Simulation summary

DFT-HSE06 run on Nb₆Mn₃O₁₁ (space group P3̄m1, trigonal), neutral argon in an interstitial position, 40-site supercell (remark: not the ground state) finished: calculated widest gap near the Fermi level = 1.111 eV, calculated gap between filled and empty levels = 1.111 eV, net spin moment of the cell = 30 μB, largest spin moment on one atom = 4.483 μB
DFT-PBEsol run on Ga₃NAsSb (space group Imm2, orthorhombic), (100)-oriented surface, slab thickness = 7.5 Å finished: work function = 4.51 eV